Calculated properties

unsupported (010) nanosheet comprising 5 cationic layers of m-HfO2 (P21/c), clean slab by HSE06 on r²SCAN+rVV10 geometries (remark: not checked against measurements) => surface energy (mean of both faces) 1.44 J/m², energy relative to the bulk monoclinic (P21/c) phase 473.7 meV per cation, magnitude of the difference between its faces' vacuum levels 0.00 eV
freestanding (011)-oriented antipolar Pbca Hf0.5Zr0.5O2 thin film with a thickness of 8 cation layers, indices in the a, b, c = 10.0, 5.2, 5.1 Å setting, Hf/Zr alternating plane by plane, after adsorption of 3 H2O per side per 73 Å² cell by PBEsol on r²SCAN+rVV10 geometries (remark: the same calculation in r2SCAN+rVV10 missed its lab check) => surface energy (mean of both faces, relative to the crystal and free H2O at 0 K) 0.49 J/m², energy change from the bare film (per H2O taken up, negative if favorable) -1.848 eV
a free-standing (111) film of 5 cation layers cut from monoclinic (P21/c) ZrO2, with 3 HCl taken up on each face per 49 Å² cell by r²SCAN+rVV10 (remark: not checked against measurements) => surface energy (mean of both faces, relative to the crystal and free HCl at 0 K) 0.02 J/m², energy relative to the bulk monoclinic (P21/c) phase and free HCl at 0 K 6.8 meV per cation